Computed values

[HSE] ordered Sc₀.₁₂₅Al₀.₈₇₅N (Cm), Mn in an interstitial position, chemically ordered alloy: Mn–N nearest-neighbour bond length for charge +4 = 1.80 Å, Mn–N nearest-neighbour bond length for charge +3 = 1.85 Å, Mn–N nearest-neighbour bond length for charge +2 = 1.98 Å, Mn–N nearest-neighbour bond length for charge +1 = 2.04 Å, Mn–N nearest-neighbour bond length for charge -1 = 1.91 Å